h-BN (space group P63/mmc), vacancy of B next to a vacancy of N / r²SCAN (remark: the host may rearrange around v_B–v_N(+1); v_B can rearrange into a lower defect) / binding energy (V_B[0] + V_N[+1] → (V_B–V_N)[+1], energy released on pairing) 3.38 eV
ZnTe (zinc telluride), Te_Zn / r²SCAN+rVV10 with HSE06 band edges / (-1/-2) CTL above the VBM 1.50 eV / (-1/-2) CTL below the CBM 0.82 eV
Ga5As3Se3 (space group Pmm2, no. 25), V_Se, site 1b at 0 0.5 0.76, in the growth that favours it most / r²SCAN+rVV10 with HSE06 band edges / energy of defect formation with the Fermi level at the gap centre 1.12 eV
MgGeO3 (space group Pbca), Mg on Ge's site, site 8c at 0.19 0.03 0.84 / r²SCAN with HSE06 band edges / (+2/+1) CTL above the VBM 0.55 eV / (+2/+1) CTL below the CBM 4.45 eV / (-1/-2) CTL above the VBM 2.84 eV / (-1/-2) CTL below the CBM 2.15 eV
Ag2BeSnSe4 (space group I-42m, no. 121), V_Ag, in the growth that favours it most / r²SCAN+rVV10 with HSE06 band edges / energy of defect formation with the Fermi level at the gap centre 0.28 eV
La14MgIn (space group P4/mmm), (001) surface, ending in 4 La over La2MgIn and, on the other side, ending in 4 La over 4 La and La2MgIn / r²SCAN / γ_avg 0.77 J/m^2 / mean tensile surface stress averaged over in-plane directions 0.7 N/m
ordered Hf1.5Zr0.5Ga (space group Fmm2, no. 42), (111) facet, outermost layer Hf, subsurface Ga and Zr and, on the other side, outermost layer Hf, subsurface Ga, Hf and Zr / r²SCAN / γ_avg 1.95 J/m^2 / mean tensile surface stress averaged over in-plane directions 2.0 N/m
C6H8MnO4 (space group C2/c), (11-1) surface, ending in H over H and MnHO / r²SCAN+rVV10 / lowest empty surface level below the bottom of the conduction band 0.11 eV / mean of the two principal surface stresses (tension positive) 0.0 N/m
Y6Al2O (space group Fm-3m, no. 225), (111) facet, outermost layer a half-occupied layer of O, subsurface Y3Al / r²SCAN / mean of the two principal surface stresses (tension positive) 0.2 N/m
La5Cu5O13 (space group P4/m, no. 83), (100) facet, outermost layer a half-occupied layer of La, subsurface CuO / r²SCAN / m_loc of the uppermost Cu sites 0.36 Bohr magnetons
rhombohedral KDyS<sub>2</sub> (space group R-3m), substitutional Co impurity at the Dy site, in the growth that favours it most / r²SCAN+rVV10 with HSE06 band edges (remark: further charges may be stable) / energy of defect formation with the Fermi level at the gap centre 1.27 eV
Cd(OH)Cl (space group P63mc), (10-10) surface, ending in half a plane of O2H2 over CdCl, from the bulk band edges / r²SCAN+rVV10 / CBM depth below vacuum 4.7 eV
La3SnO2 (space group I4/mmm, no. 139), (001) facet, outermost layer a half-occupied layer of La, subsurface O / r²SCAN / surface formation energy 0.9 J/m^2
SiSe2 (silicon diselenide) (space group I-42d, no. 122), As_Se / r²SCAN+rVV10 with HSE06 band edges / zero-phonon line (ZPL) for electron capture at q = 0 1.74 eV / relaxation energy for electron capture in charge state 0 0.33 eV / average phonon energy ⟨ħω⟩ for electron trapping at a defect of charge 0 42 meV / Huang–Rhys factor (lower bound) for electron capture in the 0 charge state 7.9 / classical barrier for nonradiative electron capture in the 0 charge state 1.48 eV / free-to-bound emission peak (radiative electron capture, initial q = 0) 1.41 eV
FeMo3S4 (space group P-1, no. 2), (001) facet, outermost layer Fe, subsurface S / r²SCAN / mean of the two principal surface stresses (tension positive) -1.1 N/m
ordered Mg0.75Hg0.25O (space group Cmmm, no. 65), Ni_Mg, site 2a at 0 0 0 / r²SCAN with HSE06 band edges / no. of unpaired e⁻ (charge +2) 0.00 / no. of unpaired e⁻ (charge +1) 1 / no. of unpaired e⁻ (charge 0) 2